{"compound": "zinc-blende magnesium telluride", "system": "temperature: 600, bands: hse06, carriers: electrons, doping: 19", "method": "phonons at Γ and the response to a field (r²SCAN)", "zero-frequency dielectric constant ε(0) given to AMSET": 7.3, "effective polar phonon frequency in energy units [meV]": 36}